Simulation summary

At the PBEsol level, MnFe4PtNi4 in P4mm shows a cell parameter a of 2.536 angstrom, a cell length c of 17.63 angstrom, a ρ_calc of 10.37 g/cc, a mean nearest-neighbour distance of 2.487 angstrom and a separation of the closest pair of atoms of 2.477 angstrom. At the r²SCAN level, tin-site silicon (Si_Sn) (site 4 of 4) in trigonal Sn8Cu3Au5 in P-3m1, trigonal (1 in 24) shows a cell parameter a of 4.264 angstrom, a cell length c of 21.39 angstrom, a mean distance between the dopant and its 6 nearest neighbours of 2.620 angstrom and an atomic volume change ΔΩ/Ω_0 of -0.945 %. At the r²SCAN level, tetragonal CrMo4 in I4/m, tetragonal shows a cell parameter a of 6.923 angstrom and a cell length c of 3.098 angstrom. According to r²SCAN, palladium-site nickel (Ni_Pd) in monoclinic PdYCa2Sr in P2/m, monoclinic (1 in 6) has a cell parameter a of 5.445 angstrom, a b of 5.771 angstrom, a cell length c of 5.783 angstrom, a mean distance between the dopant and its 6 nearest neighbours of 2.770 angstrom and an atomic volume change ΔΩ/Ω_0 of -0.976 %. According to r²SCAN, gallium-site aluminum (Al_Ga) (next to 2 Co and 3 Ga) in tetragonal Ga6CoLa in P4/mmm, tetragonal (1 in 24) has a cell parameter a of 4.219 angstrom, a cell length c of 8.043 angstrom, a mean distance between the dopant and its 5 nearest neighbours of 2.539 angstrom and an atomic volume change ΔΩ/Ω_0 of -0.005 %. According to r²SCAN, lithium-site indium (In_Li) (site 1 of 3) in rhombohedral TaLi7O6 in R3, rhombohedral (1 in 14) has a cell parameter a of 5.794 angstrom, a cell length c of 14.48 angstrom, a mean distance between the dopant and its 3 nearest neighbours of 2.273 angstrom and an atomic volume change ΔΩ/Ω_0 of 9.840 %. At the r²SCAN level, selenium-site arsenic (As_Se) (site 2 of 6) in monoclinic Cd2MgSe3 in Cm, monoclinic (1 in 12) shows a cell parameter a of 22.50 angstrom, a b of 4.280 angstrom, a cell length c of 7.375 angstrom, a mean distance between the dopant and its 4 nearest neighbours of 2.613 angstrom and an atomic volume change ΔΩ/Ω_0 of -0.094 %. According to r²SCAN, tetragonal Zr2ScMg in P4mm, tetragonal has a cell parameter a of 3.219 angstrom, a cell length c of 9.008 angstrom, a ρ_calc of 4.477 g/cc, a mean nearest-neighbour distance of 3.189 angstrom and a separation of the closest pair of atoms of 3.176 angstrom.